{"formula": "Al5S8", "sg": "F-43m, No. 216", "case": "(001) surface, 9.8 Å slab", "xc": "r2SCAN meta-GGA", "specific surface energy [J m⁻²]": 0.2}
{"formula": "GaAuSe2", "sg": "I-42m, No. 121", "case": "(101) surface, 10.3 Å slab", "xc": "r2SCAN meta-GGA", "specific surface energy [J m⁻²]": 0.3}
{"formula": "Al2Nb3C", "sg": "P4_132, No. 213", "case": "(001) surface, 3.5 Å slab", "xc": "MACE-MPA-0 (machine-learned potential)", "specific surface energy [J m⁻²]": 2.4}
{"formula": "Ca2AsI", "sg": "R-3m, No. 166", "case": "(11-20) surface, 4.3 Å slab", "xc": "r2SCAN meta-GGA", "specific surface energy [J m⁻²]": 0.6}